{"compound": "alpha-KHF2", "space_group": "I4/mcm", "system": "(100) surface, 5.5 Å film", "method": "DFT (PBE)", "remark": "doubtful: it includes the strain energy of another functional's geometry", "surface energy [J/m2]": 0.3}
{"compound": "Co1 Cu1 Ni1(100) slab", "space_group": "I4mm, no. 107", "system": "4.9 Å thick layer", "method": "r2SCAN meta-GGA", "remark": "doubtful: it includes the strain energy of another functional's geometry", "surface energy [J/m2]": 2.3}
{"compound": "C1 In2 S1(11-20) slab", "space_group": "P3m1, no. 156", "system": "7.6 Å thick layer", "method": "PET-MAD-S 1.6+D3(BJ) (machine-learned potential)", "surface energy [J/m2]": 1.0}
{"compound": "Pb4SnS5", "space_group": "R-3m", "system": "(11-20) surface, 8.4 Å film", "method": "PET-OMat-S (machine-learned potential)", "surface energy [J/m2]": 0.2}
{"compound": "zinc-blende ZnS(110) slab", "space_group": "F-43m, no. 216", "system": "7.6 Å thick layer", "method": "WC", "remark": "doubtful: it includes the strain energy of another functional's geometry", "surface energy [J/m2]": 0.5}
{"compound": "WC-type NbN(11-20) slab", "system": "4.4 Å thick layer", "method": "PET-OMat-S (machine-learned potential)", "surface energy [J/m2]": 2.7}
{"compound": "delafossite PtCoO₂(11-20) slab", "system": "5.6 Å thick layer", "method": "r2SCAN meta-GGA", "remark": "doubtful: it includes the strain energy of another functional's geometry", "surface energy [J/m2]": 2.0}
{"compound": "ZrTiSiGe", "space_group": "P21/m", "system": "(001) surface, 13.6 Å film", "method": "DFT (PBE)", "remark": "doubtful: it includes the strain energy of another functional's geometry", "surface energy [J/m2]": 2.4}
{"compound": "W(110) slab", "space_group": "Im-3m, no. 229", "system": "6.8 Å thick layer", "experiment": "W (Im-3m): mean surface energy = 2.8 J/m² (crystal-vapor)", "method": "DFT (PBE)", "surface energy [J/m2]": 3.3}
{"compound": "TiTa2W3", "space_group": "P2/m", "system": "(100) surface, 11.2 Å film", "method": "r2SCAN meta-GGA", "remark": "doubtful: it includes the strain energy of another functional's geometry", "surface energy [J/m2]": 3.4}
{"compound": "Bi1 Cu1 O1 Te1(100) slab", "space_group": "P4/nmm, no. 129", "system": "8.0 Å thick layer", "method": "r2SCAN+rVV10", "remark": "doubtful: it includes the strain energy of another functional's geometry", "surface energy [J/m2]": 0.6}
{"compound": "Co1 Fe1(001) slab", "space_group": "Imma, no. 74", "system": "16.1 Å thick layer", "method": "MACE-MPA-0 (machine-learned potential)", "surface energy [J/m2]": 2.3}